When an In atom (bonded to 5 O; to 6 O without the defect; 2.37 Å from the defect) at an O vacancy (charge +2; the missing O was bonded to 2 In and 2 Zn; nearest metals In at 2.4 Å, Zn at 2.4 Å, In at 2.4 Å, Zn at 2.5 Å and Zn at 3.2 Å) in amorphous InGaZnO4 (cooled at 270 K/ps) is calculated with r2SCAN (remark: not checked against measurements; a learned potential made the glass; without the cell's charged background, about 0.2 eV higher per unit of positive charge; with the core hole its sign may differ), the initial-state In 1s binding energy relative to the average for indium in the defect-free film is 0.00 eV and the initial-state chemical shift of the In 1s XPS binding energy from the same atom's defect-free value is -0.07 eV.